Computed values

compound & symmetry & method & result \\
\hline
Ta$_2$Sn$_4$Hf$_2$O$_{13}$ & P1 & r2SCAN & shear modulus 65 GPa; Young's modulus 163 GPa \\
Ca2ZrS4 & Cmmm & r²SCAN+rVV10 & shear modulus 34 GPa; Young's modulus 83 GPa \\
Re$_2$Ta$_2$C$_3$ & R$\bar{3}$m & r2SCAN & shear modulus 90.6 GPa; Young's modulus 248 GPa \\
Ca2Hf7O16 & R-3 & r2SCAN & shear modulus 99 GPa; Young's modulus 254 GPa \\
BiPt$_5$La$_2$ & P$\bar{3}$m1 & r2SCAN & shear modulus 24 GPa; Young's modulus 64 GPa \\
Nb$_3$Ca$_5$O$_{12}$ & P2$_1$/c & r2SCAN & shear modulus 80 GPa; Young's modulus 205 GPa \\
Sn$_3$Mn$_2$Si$_4$ & I4/mmm & r2SCAN & shear modulus 45 GPa; Young's modulus 113 GPa \\
Cr$_3$TbTe$_3$ & P$\bar{3}$m1 & r2SCAN & shear modulus 25 GPa; Young's modulus 66 GPa \\
InSbTe$_2$ & R$\bar{3}$m & r²SCAN+rVV10 & shear modulus 25 GPa; Young's modulus 63 GPa \\
Sc$_3$LuC$_3$ & R3c & PBEsol & shear modulus 68 GPa; Young's modulus 171 GPa \\
CrCuO$_3$ & Im$\bar{3}$ & r²SCAN+U & shear modulus 102 GPa; Young's modulus 267 GPa \\
Na2SnOsO6 & P21/c & r2SCAN & shear modulus 85 GPa; Young's modulus 213 GPa \\
AlCuLa$_2$O$_6$ & R$\bar{3}$ & r²SCAN+U & shear modulus 83 GPa; Young's modulus 217 GPa \\
V$_9$Fe$_{10}$O$_{30}$ & P1 & r²SCAN+U & shear modulus 76 GPa; Young's modulus 201 GPa \\
Zn$_5$Hg$_3$Rh$_2$Y$_2$ & Pm & r2SCAN & shear modulus 46.3 GPa; Young's modulus 122 GPa \\
Mn$_2$Sm$_2$BaSb$_4$ & I$\bar{4}$2d & r2SCAN & shear modulus 28 GPa; Young's modulus 70 GPa \\
beta-SrCN$_2$ & - & r2SCAN & shear modulus 13 GPa; Young's modulus 36 GPa \\
AgNdRaTe$_3$ & Cmcm & r²SCAN+rVV10 & shear modulus 19.1 GPa; Young's modulus 49.2 GPa \\
RhSc$_3$Mn$_2$Na$_4$S$_{10}$ & P3m1 & r2SCAN & shear modulus 32 GPa; Young's modulus 83 GPa \\
Mn$_5$Ta$_4$Li$_6$H$_{30}$ & I$\bar{4}$ & r2SCAN & shear modulus 71 GPa; Young's modulus 172 GPa \\
Ti$_4$O & Cmce & r2SCAN & shear modulus 61.7 GPa; Young's modulus 163 GPa \\
cementite-type Pd$_3$Si & - & r2SCAN & shear modulus 48 GPa; Young's modulus 132 GPa \\
Pr$_2$B$_4$O$_8$ICl & P$\bar{1}$ & r²SCAN+rVV10 & shear modulus 38 GPa \\
PdFe & P2$_1$/m & r2SCAN & shear modulus 44 GPa; Young's modulus 121 GPa \\
MgCo8Ru3 & P-3m1 & PBEsol & shear modulus 93 GPa; Young's modulus 245 GPa \\
Ir$_{11}$Ru & P$\bar{1}$ & r2SCAN & shear modulus 243 GPa; Young's modulus 600 GPa \\
Ga$_3$Co$_2$Mn$_3$Hf$_4$ & C2/m & r2SCAN & shear modulus 88 GPa; Young's modulus 210 GPa \\
IrNi$_{11}$ & P$\bar{3}$m1 & r2SCAN & shear modulus 109 GPa; Young's modulus 283 GPa \\
In$_9$Ni$_4$Y$_{11}$ & Cmmm & r2SCAN & shear modulus 37 GPa; Young's modulus 95 GPa \\
Mo$_2$Ni$_2$Cl$_{11}$ & P$\bar{1}$ & r²SCAN+U+rVV10 & shear modulus 7 GPa; Young's modulus 17 GPa \\
MnBiO$_2$F & Cc & r²SCAN+rVV10 & shear modulus 26 GPa; Young's modulus 69 GPa \\
TiGe$_2$O$_6$ & Pbcn & r²SCAN+U & shear modulus 129 GPa; Young's modulus 331 GPa \\